crystal	case	functional	remark	stable charge across the gap of Si0.5Ge0.5 [e]
O vacancy near the interface of SiO₂ on a Si₀.₅Ge₀.₅(001) layer strained to the Si lattice	4.2 Å into the amorphous SiO2 from interface 1, at a site bonded to 2 Si	TASK	one site in one model; shallow levels aren't counted	0.00